Computed values

We ran r²SCAN on wurtzite AlN doped with Be on 18.8% of cation sites and charge-compensated by vacancies on 6.25% of the N sites (cell and ions relaxed to zero stress, single Al39Be9N45 SQS cell) (remark: the same calculation in HSE06 missed its lab check) and found that its calculated Eg (counting any defect levels) is 2.6 eV.
We ran rev-vdW-DF2 on Ir(C2H4)2 adsorbed on Si-terminated IrSi(011) (axes b < a < c) and found that its d_min(Ir–Si), adsorbate Ir to surface Si is 2.35 Å, its minimum Ir-Ir bond length between adsorbate and surface is 2.75 Å, its maximum Ir-C bond length within the adsorbate is 2.19 Å and its d(C–C) in the adsorbate is 1.42 Å.
We ran harmonic transition-state theory on RPBE//rev-vdW-DF2 on the reaction cyclo[C(C(CH)(CH2))CCHC(CH3)CHCH]* → cyclo[C(C(CH)(CH2))CCHC(CH2)CHCH]* + H* on Ru(10-15) and found that its log10(kf/s⁻¹) at 200 °C is 5.9, its log10(kf/s⁻¹) at 300 °C is 7.1, its log10(kf/s⁻¹) at 400 °C is 7.9 and its lg(k_rev/s⁻¹) at 300 °C, site-normalised, unit coverages is 3.8.
When the etch step (*O)2(*S)SiF + HF(g) + HF(g) → (*O)(*S)SiF2 + *OH + HF(g) (HF breaking the Si-O back bond, with a second HF as the proton's relay; S in place of one of the site's O neighbours) on α-cristobalite SiO2(101) with 4.9 single silanols per nm² (1.63 nm² cell) is calculated with r²SCAN+rVV10, the d_Si-F (new bond, product) is 1.58 Å and the d_O-H (new bond, product) is 0.96 Å.
When the band of the symmetric Si-Cl stretch of Cl bonded to Si (mixed with the motion of the slab's own bonds; Si-Si stretch of Si bonded to three Cl and Si; one mode per cell) at the reacting site after the step SiHCl3(g) → SiCl3* + H* (at the two atoms of one dimer (bare Si and bare Si)) on clean Si(001)-2×1 (2.4 nm² cell) is calculated with GGA-PBEsol (remark: not checked against measurements; the product may have lower forms; less sure, as it couples to atoms that were held; rough, from few k-points), the absolute IR intensity A per cell (E ∥ surface, both directions summed) is 12 km/mol.
When Ba2Nb5O9 (P4/mmm) (r2SCAN-optimized geometry) is calculated with PBEsol + Boltzmann transport with a constant mean free path (remark: the same calculation in r2SCAN missed its lab check; so anisotropic that a polycrystal's value can lie far from the mean), the normal Hall coefficient at 295 K (low field along a, negative for n-type conduction) is -2.98 ×10⁻¹⁰ m³/C, the ordinary part of the weak-field Hall coefficient at 295 K for H//c (RH < 0 if electron-like) is -4.71 ×10⁻¹⁰ m³/C and the ordinary ⟨RH⟩ (295 K, B → 0, orientation average) is -3.56 ×10⁻¹⁰ m³/C.
When the reaction OH(surface) + 1/2 Cl2(g) → Cl(surface) + 1/2 O2(g) + 1/2 H2(g) on Si0.5Ge0.5(100), with OH on each dimer's Si and H on its Ge, on alternate sides of the row, after replacing 1.6 OH per nm² by Cl (1.23 nm² cell) is calculated with HSE06//r²SCAN+rVV10 (remark: r2SCAN+rVV10 missed its lab check on metals; one random arrangement of the alloy), the avg. reaction energy, zero to current coverage is 1.40 eV.
We ran transition-state theory on r²SCAN+rVV10 on tetrakis(dimethylamido)zirconium adsorbed on a full inhibitor layer of (dimethylamino)trimethylsilane (bound by SiMe3(NMe2) + H* → SiC3H9* + C2H7N; 3.0 per nm²), less one molecule per cell, on hydroxylated monoclinic ZrO2(-111) facet bearing 4.5 bridging OH groups per square nanometer (1.33 nm² slab cell, gas phase at 10 Pa) (remark: not checked against measurements; with estimated vibrations) and found that its log10 of the equilibrium site occupancy (fraction of sites) by the intact molecule at 250 °C, neglecting reactions is -8.2.
We ran PW6B95-D3(BJ)//ωB97X-D3(BJ) on the homogeneous gas-phase protolytic reaction between SiH2I2 and CH3OH producing SiH2IOCH3 and HI and found that its molar reaction enthalpy ΔrH at T = 298 K is -24.3 kJ/mol.
When a slab of Pca2_1 HfO2(111) in contact on both sides with the Si face of short-circuited NiSi2(111) electrodes (6 cation layers thick, fluorite-type NiSi2 strained to match the film, abrupt interfaces, single domain, polarization relative to cubic fluorite) is calculated with r²SCAN+rVV10 (remark: not checked against measurements), the average out-of-plane polar off-centering of cations relative to anions in the bulk is 0.17 Å.
We ran transition-state theory on HSE06-D3(BJ)//r²SCAN+rVV10 on the reaction O-H* + Ru(EtCp)2 → O-Ru(EtCp)* + EtCpH (Ru(EtCp)2 = bis(ethylcyclopentadienyl)ruthenium) at a full inhibitor layer of ethanol (bound by EtOH + OH* → C2H5O* + H2O; 5.4 per nm²) on a-Al2O3 slab with 7.2 surface OH per nm² (1.11 nm² slab cell, gas phase at 10 Pa) (remark: not checked against measurements; a higher saddle may lie on the way; from a constrained structure, not a true saddle; one patch of a glass that a learned potential made; the slab has a lower form; with estimated vibrations) and found that its base-10 logarithm of the per-site net rate in s⁻¹ at 150 °C, assuming no competing reactions is -50.8, its base-10 logarithm of the per-site net rate in s⁻¹ at 250 °C, assuming no competing reactions is -41.6 and its base-10 logarithm of the per-site net rate in s⁻¹ at 350 °C, assuming no competing reactions is -35.3.
When the gas-phase reaction SnH3(NHMe) → SnH2 + MeNH2 is calculated with PBE0-D3(BJ), the magnitude of the imaginary frequency at the transition state is 1378 1/cm, the internuclear distance of the partially broken Sn-H bond in the activated complex is 1.772 Å, the internuclear distance of the partially broken Sn-N bond in the activated complex is 2.167 Å and the r‡(N···H), forming is 1.612 Å.
We ran HSE06 on r²SCAN geometries on an In atom (neighbours O at 2.05, 2.06, 2.18, 2.18 and 2.21 Å; nearest metal In at 2.98 Å; 5.21 Å from the defect) at an O vacancy (charge +1; the missing O was bonded to 2 In and 2 Zn; nearest metals Zn at 1.7 Å, In at 2.1 Å, In at 2.2 Å, Zn at 2.9 Å and Zn at 3.4 Å) in amorphous In-Ga-Zn-O (In:Ga:Zn = 5:1:3) (remark: not checked against measurements; a learned potential made the glass; the structure isn't a minimum in HSE06; it may ionize in a larger cell; this method's Ga and In couplings were 30 to 70% too small in two measured radicals; the isotropic part lacks core polarization; this form is never the stable one in HSE06) and found that its Fermi contact term for ¹¹⁵In is 103 MHz, its ¹¹⁵In A-tensor principal value (smallest by absolute value) is 99.0 MHz, its ¹¹⁵In HFCC (intermediate-magnitude principal component) is 99.0 MHz and its ¹¹⁵In A-tensor principal value (largest by absolute value) is 110 MHz.
When an isolated pair of neutral Cl and Sc atoms (lowest electronic state found, relative to the separate atoms) is calculated with scalar-relativistic LDA (remark: not checked against measurements), the V(r = 0.15 Å) is 12194.1 eV, the V(r = 0.2 Å) is 6999.0 eV, the V(r = 0.25 Å) is 4486.4 eV, the V(r = 0.3 Å) is 3013.5 eV, the V(r = 0.35 Å) is 2059.6 eV and the V(r = 0.4 Å) is 1457.5 eV.
When one H2O molecule in a-SiO_x with x = 1.75 (simulation cell: Si40O70) (site of lowest insertion energy in one supercell, nearest atom of the unperturbed glass 2.71 Å from its center, tightest contact H–O 1.90 Å, thermal motion neglected) is calculated with r²SCAN+rVV10 (remark: the glass is a bond-switching model), the atoms-in-molecules (AIM) net molecular charge is 0.00 e, the largest bond distance within the molecule is 0.973 Å, the largest atomic displacement u_max (glass atoms only) is 0.12 Å and the glass strain energy is 0.08 eV.
When polar orthorhombic (Pca21) ZrO2 with Gd on 3.12% of the cation sites, Ga on 3.12% of the cation sites and compensating vacancies on 1.56% of the O sites (stress-free, one quasi-random Zr30GdGaO63 cell, uniform polarization reversal with the polar and spacer layers swapping roles) is calculated with r²SCAN (remark: not checked against measurements), the activation barrier for ferroelectric switching is 27.1 meV per formula unit, the E_reversed − E_initial (dopants fixed in place) is 11.7 meV per formula unit and the c-axis spontaneous polarization, half the polarization change on switching is 45.4 μC/cm².